DFT (r2SCAN) predicts that the 193Ir Mössbauer resonance in Zn$_{3}$CuIr (C2/m, no. 12) has an Ir quadrupole splitting of -0.35 mm/s, an electric field gradient V$_{zz}$ at Ir of -2.15 ×10²¹ V/m² and an Ir quadrupolar asymmetry parameter η$_{Q}$ of 0.62. DFT (r2SCAN) predicts that the 193Ir Mössbauer spectrum of Co3Ni2Ir2 (C2/m) has an Ir quadrupole splitting of -0.67 mm/s, an electric field gradient V$_{zz}$ at Ir of -4.32 ×10²¹ V/m² and an Ir quadrupolar asymmetry parameter η$_{Q}$ of 0.04. r²SCAN+rVV10 predicts that the 197Au Mössbauer resonance in ScAuSrTe$_{3}$ (Pnma, no. 62) has an Au quadrupole splitting of 0.53 mm/s, an electric field gradient V$_{zz}$ at Au of 5.00 ×10²¹ V/m² and an Au quadrupolar asymmetry parameter η$_{Q}$ of 0.12. DFT (r2SCAN) predicts that the 193Ir Mössbauer resonance in IrMn$_{8}$Mo$_{3}$ (P3m1, no. 156) has an Ir quadrupole splitting of -0.57 mm/s, an electric field gradient V$_{zz}$ at Ir of -3.24 ×10²¹ V/m² and an Ir quadrupolar asymmetry parameter η$_{Q}$ of 0.97. r²SCAN+rVV10 predicts that the 197Au Mössbauer resonance in AuCeBr$_{6}$ (C2/m, no. 12) has an Au quadrupole splitting of 0.22 mm/s, an electric field gradient V$_{zz}$ at Au of 2.06 ×10²¹ V/m² and an Au quadrupolar asymmetry parameter η$_{Q}$ of 0.44. DFT (r2SCAN) gives the 197Au Mössbauer resonance in AuKO (I4/mmm, no. 139) an Au quadrupole splitting of -4.51 mm/s, an electric field gradient V$_{zz}$ at Au of -42.4 ×10²¹ V/m² and an Au quadrupolar asymmetry parameter η$_{Q}$ of 0.16. r²SCAN+rVV10 gives the 197Au Mössbauer resonance in Bi$_{8}$AuIr$_{3}$ (R-3, no. 148) an Au quadrupole splitting of 1.62 mm/s, an electric field gradient V$_{zz}$ at Au of 15.2 ×10²¹ V/m² and an Au quadrupolar asymmetry parameter η$_{Q}$ of 0.00. DFT (r2SCAN) gives the 193Ir Mössbauer spectrum of SrTiIrO6 (P312) an Ir quadrupole splitting of 0.32 mm/s, an electric field gradient V$_{zz}$ at Ir of 1.99 ×10²¹ V/m² and an Ir quadrupolar asymmetry parameter η$_{Q}$ of 0.43. r²SCAN+rVV10 gives the 197Au Mössbauer spectrum of BaAuScSe3 (P21/m) an Au quadrupole splitting of 1.35 mm/s, an electric field gradient V$_{zz}$ at Au of 12.7 ×10²¹ V/m² and an Au quadrupolar asymmetry parameter η$_{Q}$ of 0.17. DFT (r2SCAN) predicts that the 193Ir Mössbauer resonance in IrRh$_{3}$Ca$_{2}$ (P6$_{3}$/mmc, no. 194) has an Ir quadrupole splitting of -2.02 mm/s, an electric field gradient V$_{zz}$ at Ir of -13.1 ×10²¹ V/m² and an Ir quadrupolar asymmetry parameter η$_{Q}$ of 0.00. DFT (r2SCAN) predicts that the 197Au Mössbauer spectrum of Cu2Au2Sb (P4/mbm) has an Au quadrupole splitting of 1.18 mm/s, an electric field gradient V$_{zz}$ at Au of 10.3 ×10²¹ V/m² and an Au quadrupolar asymmetry parameter η$_{Q}$ of 0.74. DFT (r2SCAN) gives the 193Ir Mössbauer resonance in InIr$_{4}$Y (F-43m, no. 216) an Ir quadrupole splitting of -2.98 mm/s, an electric field gradient V$_{zz}$ at Ir of -19.3 ×10²¹ V/m² and an Ir quadrupolar asymmetry parameter η$_{Q}$ of 0.00. DFT (r2SCAN) gives the 197Au Mössbauer resonance in Sn$_{4}$AuRh (Pbam, no. 55) an Au quadrupole splitting of -1.36 mm/s, an electric field gradient V$_{zz}$ at Au of -12.8 ×10²¹ V/m² and an Au quadrupolar asymmetry parameter η$_{Q}$ of 0.04. DFT (r2SCAN) predicts that the 197Au Mössbauer resonance in AuAg$_{2}$ (Cmcm, no. 63) has an Au quadrupole splitting of -0.17 mm/s, an electric field gradient V$_{zz}$ at Au of -1.57 ×10²¹ V/m² and an Au quadrupolar asymmetry parameter η$_{Q}$ of 0.39. r²SCAN+rVV10 gives the 197Au Mössbauer resonance in In$_{5}$AuSe$_{8}$ (P-42m, no. 111) an Au quadrupole splitting of 0.06 mm/s, an electric field gradient V$_{zz}$ at Au of 0.55 ×10²¹ V/m² and an Au quadrupolar asymmetry parameter η$_{Q}$ of 0.00. DFT (r2SCAN) predicts that the 193Ir Mössbauer resonance in IrNiSr$_{3}$O$_{6}$ (R-3c, no. 167) has an Ir quadrupole splitting of -3.91 mm/s, an electric field gradient V$_{zz}$ at Ir of -24.7 ×10²¹ V/m² and an Ir quadrupolar asymmetry parameter η$_{Q}$ of 0.41. DFT (r2SCAN) predicts that the 197Au Mössbauer resonance in Au$_{3}$Cu$_{2}$Ba (P6/mmm, no. 191) has an Au quadrupole splitting of 2.64 mm/s, an electric field gradient V$_{zz}$ at Au of 23.4 ×10²¹ V/m² and an Au quadrupolar asymmetry parameter η$_{Q}$ of 0.63. DFT (r2SCAN) gives the 197Au Mössbauer spectrum of Ba8MgAu2 (C2/m) an Au quadrupole splitting of -2.00 mm/s, an electric field gradient V$_{zz}$ at Au of -18.8 ×10²¹ V/m² and an Au quadrupolar asymmetry parameter η$_{Q}$ of 0.07. DFT (r2SCAN) gives the 193Ir Mössbauer resonance in Ir$_{2}$RbF$_{11}$ (Ibam, no. 72) an Ir quadrupole splitting of 0.33 mm/s, an electric field gradient V$_{zz}$ at Ir of 2.10 ×10²¹ V/m² and an Ir quadrupolar asymmetry parameter η$_{Q}$ of 0.22. DFT (r2SCAN) gives the 197Au Mössbauer resonance in InAuAgBa (R3m, no. 160) an Au quadrupole splitting of 2.86 mm/s, an electric field gradient V$_{zz}$ at Au of 26.9 ×10²¹ V/m² and an Au quadrupolar asymmetry parameter η$_{Q}$ of 0.00. DFT (r2SCAN) gives the 197Au Mössbauer spectrum of La5Pt5Au2 (C2/m) an Au quadrupole splitting of 3.80 mm/s, an electric field gradient V$_{zz}$ at Au of 34.5 ×10²¹ V/m² and an Au quadrupolar asymmetry parameter η$_{Q}$ of 0.49. DFT (r2SCAN) gives the 197Au Mössbauer resonance in Zn$_{3}$AuRh$_{2}$ (Cmmm, no. 65) an Au quadrupole splitting of 2.58 mm/s, an electric field gradient V$_{zz}$ at Au of 24.0 ×10²¹ V/m² and an Au quadrupolar asymmetry parameter η$_{Q}$ of 0.27. r²SCAN+rVV10 predicts that the 197Au Mössbauer resonance in Sn$_{2}$AuSe (R-3m, no. 166) has an Au quadrupole splitting of -1.73 mm/s, an electric field gradient V$_{zz}$ at Au of -16.3 ×10²¹ V/m² and an Au quadrupolar asymmetry parameter η$_{Q}$ of 0.00. DFT (r2SCAN) gives the 197Au Mössbauer spectrum of Pd5Au2In (I4/mmm) an Au quadrupole splitting of 0.08 mm/s, an electric field gradient V$_{zz}$ at Au of 0.74 ×10²¹ V/m² and an Au quadrupolar asymmetry parameter η$_{Q}$ of 0.00.